Simulation summary

optB88-vdW//r2SCAN+rVV10 gives the reaction OH* + HexSH → C6H13S* + H2O (HexSH = hexanethiol) on SiOCH model surface of methylated a-SiO2 (2.8 Si-CH3/nm², 1.4 OH/nm²) (1.45 nm² cell) (remark: r2SCAN+rVV10 missed its lab check on barriers; one patch of a glass that a learned potential made; the slab may have a lower form) an activation barrier (from the adsorbed state) of 1.79 eV and a transition-state energy (relative to the separated reactants) of 0.67 eV.

r2SCAN ΔSCF gives an O atom (bonded to 3 Hf at 2.11 to 2.25 Å and 2 Ru at 2.22 to 2.42 Å; 1.9 Å into the amorphous HfO2 from the electrode's outer plane) in a stack of amorphous HfO2 between Ru(0001) electrodes (remark: atoms' shifts narrowly missed their lab check; one small model of the interface; the stack has a lower, rebuilt form; the oxide's binding energies are probably too high) a core-level O 1s binding energy (from the Fermi level, calibrated to one measured line) of 530.85 eV.

DFT-r2SCAN gives an O atom (bonded to 1 Ga and 2 Zn; 3.22 Å from the defect) at an O vacancy holding two H (charge 0; as two H on metals; the missing O was bonded to 2 In, 1 Ga and 1 Zn; nearest metals Ga at 2.1 Å, In at 2.2 Å, Zn at 2.3 Å, In at 2.5 Å and Zn at 3.2 Å) in InGaZnO4 (amorphous) (remark: not checked against measurements; a learned potential made the glass; with the core hole its sign may differ) an initial-state O 1s binding-energy shift (relative to its element's mean in the defect-free film) of -1.02 eV and an initial-state O 1s binding-energy shift (relative to the same atom without the defect) of 0.01 eV.

r2SCAN+rVV10 gives acetone adsorbed on hydroxylated monoclinic ZrO2(-111), with 4.5 bridging OH per nm² (coverage 0.75 per nm², intact) (remark: a bond of the surface opens) a net Bader charge on the adsorbate of -0.13 e and a vacuum level shift on adsorption of -0.19 eV.

LAK on r2SCAN geometries predicts that an In atom (neighbours O at 2.12, 2.18, 2.20, 2.20, 2.21 and 2.30 Å; nearest metal Zn at 3.11 Å; 6.17 Å from the defect) at an O vacancy holding one H (charge 0; as H on metal; the missing O was bonded to 1 In and 2 Ga; nearest metals Ga at 1.9 Å, In at 2.1 Å, Ga at 2.6 Å, Zn at 2.7 Å and In at 3.3 Å) in amorphous In-Ga-Zn oxide (In:Ga:Zn = 1:2:1) (remark: a learned potential made the glass; this form is never the stable one in HSE06) has a net s spin on the atom (in its PAW sphere) of 0.002 electrons, a net p spin on the atom (in its PAW sphere) of 0.002 electrons and a net d spin on the atom (in its PAW sphere) of 0.001 electrons.

ωB97M-V//ωB97X-D3(BJ) predicts that gaseous Al(CH2)(CH3)Cl has a ground-state spin multiplicity of 2.

r2SCAN+rVV10//rev-vdW-DF2 gives *CH3NC → *CH2NC + *H on Mo5Si3(110) (Si-terminated) (remark: the same calculation in rev-vdW-DF2 missed its lab check) an activation barrier from the adsorbed reactant of 0.94 eV.

DFT-r2SCAN gives an O atom (bonded to 2 In and 1 Ga; 3.38 Å from the defect) at interstitial H (charge +1; as a hydroxyl; nearest metals In at 2.6 Å, In at 2.8 Å, In at 2.8 Å, In at 3.0 Å and Ga at 3.1 Å) in amorphous In-Ga-Zn oxide (In:Ga:Zn = 2:1:1) (remark: such values missed their lab check; a learned potential made the glass) a quadrupole coupling C_Q of ¹⁷O of 5.74 MHz and a field-gradient asymmetry η of 0.50.

DFT-r2SCAN gives an O atom (of a hydroxyl; neighbours In at 2.20 Å (which has 5 O), In at 2.25 Å (5 O); H at 0.972 Å; 0.97 Å from the defect) at an O vacancy holding two H (charge +2; as one H on metal and a hydroxyl; the missing O was bonded to 4 In; nearest metals In at 2.1 Å, In at 2.3 Å, In at 2.6 Å, In at 2.6 Å and In at 3.3 Å) in amorphous mixed oxide of indium, gallium and zinc in the atomic proportions 4:2:3 (remark: not checked against measurements; a learned potential made the glass; without the cell's charged background, about 0.2 eV higher per unit of positive charge; with the core hole its sign may differ) an initial-state O 1s binding-energy shift (relative to its element's mean in the defect-free film) of 1.20 eV and an initial-state O 1s binding-energy shift (relative to the same atom without the defect) of 1.87 eV.

RPBE on rescaled r2SCAN geometries predicts that an additional O atom in a-Ti35Al15N50 (in one cell, at the most stable site, with nearby atoms Al 1.81, Ti 1.96, Ti 2.22, Ti 2.31 Å away, without zero-point energy) (remark: not checked against measurements; a learned potential made the glass) has a solution energy at the most stable site (per atom, from triplet O2 gas) of -4.63 eV.

transition-state theory on r2SCAN+rVV10 gives the reaction [C2H3O2]* + HfCp(NMe2)3 → NMe2* + [C2H3O2]Hf(C5H5)(NMe2)2* (HfCp(NMe2)3 = (cyclopentadienyl)tris(dimethylamido)hafnium) at a full inhibitor layer of acetic acid (bound by AcOH → C2H3O2* + ½ H2; 7.4 per nm²), less one molecule per cell, on bare W(110) slab (1.48 nm² cell, gas at 10 Pa) (remark: not checked against measurements; from a constrained structure, not a true saddle; the final products' energy is unknown; with estimated vibrations) a log10 of the net rate per site in s⁻¹, ignoring competing reactions (150 °C) of -75.6, a log10 of the net rate per site in s⁻¹, ignoring competing reactions (250 °C) of -62.6 and a log10 of the net rate per site in s⁻¹, ignoring competing reactions (350 °C) of -53.6.

HSE06-D3(BJ)//r2SCAN+rVV10 predicts that the ligand transfer O* + CCl4 → O-CCl3* + Cl*, which hands Cl to a top Ti atom (originally bonded to 5 O) on pristine rutile TiO2(110) (1.15 nm² cell) (remark: not checked against measurements; other bonds change too; sensitive to the slab's thickness; the saddle may be that of another motion) has a reverse barrier of 3.29 eV.

r2SCAN ΔSCF gives the nearest metal to an H on metal at an O vacancy holding one H (charge +1) in amorphous mixed oxide of indium, gallium and zinc in the atomic proportions 2:1:2 (remark: not checked against measurements; a learned potential made the glass) a scatter (1σ) of the core-level Ga 2p binding-energy shift (over 6 sites where that is Ga) of 0.11 eV.

rev-vdW-DF2 gives EtCOOH adsorbed on bare Co(0001) (coverage 1.19 per nm², intact) a shortest bond from adsorbate O to surface Co of 2.02 Å.

a collision-limit estimate on r2SCAN-D4//PBE0-D3(BJ) with Lindemann falloff predicts that the gas-phase reaction IrH(PF3)4 → Ir(PF3)4 + H (remark: not checked against measurements) has a log10 of an upper bound on the rate constant in s⁻¹ (300 °C, in 100 Pa of N2) of -12.6.

LDA on r2SCAN+rVV10 geometries gives a short-circuited SrRuO3/PbTiO3/SrRuO3 (001) capacitor with a tetragonal P4mm film and SrO-terminated electrodes (17 cation planes thick, ending in TiO2, cubic perovskite SrRuO3 strained to fit the film, abrupt single-domain model, with Zr in place of all the outermost cations at its top interface, polarized toward the top interface) (remark: the same calculation in HSE06 missed its lab check; sensitive to spin; a band edge is near the Fermi level in r2SCAN+rVV10, so carriers may spill into the film) an electron barrier (interface that the polarization points away from) of 1.33 eV, an electron barrier (interface that the polarization points toward) of -0.07 eV, a hole barrier (interface that the polarization points away from) of 0.24 eV and a hole barrier (interface that the polarization points toward) of 1.64 eV.